Simulation summary

r²SCAN with HSE06 band edges run on titanite-type CaGe2O5 (C2/c), Ca on Ge's site, site 4a at 0 0 0 finished: 0–0 transition energy for electron capture starting from charge state -1 = 2.63 eV, dFC (electron capture, initial charge state -1) = 1.10 eV, ⟨ħω⟩ (e⁻ capture, initial q = -1) = 64 meV, S (Huang–Rhys, lower bound) for e⁻ capture at q = -1 = 17.2, classical barrier height Eb for radiationless electron capture at defect charge -1 = 0.53 eV, luminescence peak if a centre of charge -1 captures an electron radiatively = 1.53 eV